1. amorphous WO3, OH coverage 4.1 nm⁻² (native WOx model), reaction Hf(MeCp)2Me(OMe) → Hf(MeCp)2(OMe)* + Me* (Hf(MeCp)2Me(OMe) = methoxo(methyl)bis(methylcyclopentadienyl)hafnium), 1.46 nm² cell: r2SCAN+rVV10 (remark: one patch of a glass that a learned potential made) q_Bader of the reacting W atom at the transition state 3.00 e, q_Bader of the reacting O atom at the transition state -0.98 e, q_Bader of the reacting Hf atom at the transition state 2.32 e, q_Bader of the reacting C atom at the transition state -0.46 e